Calculations on Ti₂GaC MAX phase with r²SCAN yield a density of 5.41 g/cc, a signed distance to the hull of all other phases (positive above) of -18 meV per atom, an atomisation energy per atom of 5.80 eV per atom and an electronic DOS g(E_F) of 0.31 per eV per atom.

With r²SCAN, we obtain for MnFeGa [No. 194] a density of 7.49 g/cc, a signed distance to the hull of all other phases (positive above) of 71 meV per atom, an atomisation energy per atom of 3.67 eV per atom and an electronic DOS g(E_F) of 0.22 per eV per atom.

With r²SCAN, we obtain for Y₇NbSi₈O₂₈ [No. 1] (remark: the magnetic order is undecided) a net magnetization of 0.05 Bohr magnetons per atom.

With r2SCAN+rVV10, we obtain for Sc₄SiTe₃ [No. 166] a volume of 24.1 Å³ per atom.